We ran HSE on Ba2LaRuO6 (R-3) (-1% strain applied along the [0001] axis) (remark: not the ground state; without LO-TO splitting) and found that its highest Γ-point phonon frequency is 761 1/cm.
When Zn3In2O6 (R3m) is calculated with r2SCAN0, the theoretical smallest valence-to-conduction band gap at the same k-point is 3.321 eV. In the lab, Zn3In2O6 (lamellar, wurtzite-type ZnO slabs interspersed with InO3 lamella, R-3m) shows a band gap of 2.6 eV.